{"formula": "MoPd6Au2", "sg": "C2/m", "xc": "DFT (PBEsol)", "near-Fermi-level density of states (DOS, window half-width ≈ 0.2 eV) [states/eV per atom]": 0.972}
{"formula": "V3Si5Ge", "sg": "C2", "xc": "DFT (PBEsol)", "near-Fermi-level density of states (DOS, window half-width ≈ 0.2 eV) [states/eV per atom]": 0.590, "G_Hill [GPa]": 150.2, "Hill-averaged Young's modulus [GPa]": 353.0, "Poisson's ratio (Voigt–Reuss–Hill average)": 0.175, "polycrystalline longitudinal sound velocity [km s⁻¹]": 8.480, "S-wave velocity of the polycrystalline material [km s⁻¹]": 5.322}
{"formula": "VIrSi", "sg": "P-62m", "xc": "WC", "near-Fermi-level density of states (DOS, window half-width ≈ 0.2 eV) [states/eV per atom]": 0.931, "near-EF spin polarization [%]": 34.00, "largest on-site spin moment [μ_B]": 0.951}
{"formula": "HfAu4", "sg": "I4/mmm", "xc": "PBEsol+SOC", "near-Fermi-level density of states (DOS, window half-width ≈ 0.2 eV) [states/eV per atom]": 0.354}
{"formula": "Mn2Ru4SiGe", "sg": "P4/mmm", "xc": "optB88-vdW", "near-Fermi-level density of states (DOS, window half-width ≈ 0.2 eV) [states/eV per atom]": 0.579, "near-EF spin polarization [%]": 94.26, "largest on-site spin moment [μ_B]": 2.979}
{"formula": "LaCu5", "sg": "F-43m", "case": "at the lattice parameters of LaAg5", "xc": "optB86b-vdW", "near-Fermi-level density of states (DOS, window half-width ≈ 0.2 eV) [states/eV per atom]": 0.743}
{"formula": "NbSi4C5", "sg": "R3m", "xc": "r2SCAN meta-GGA", "near-Fermi-level density of states (DOS, window half-width ≈ 0.2 eV) [states/eV per atom]": 0.320}
{"formula": "ErOs2", "sg": "Fd-3m", "xc": "PBEsol+U", "near-Fermi-level density of states (DOS, window half-width ≈ 0.2 eV) [states/eV per atom]": 0.988, "near-EF spin polarization [%]": 3.27, "largest on-site spin moment [μ_B]": 3.013}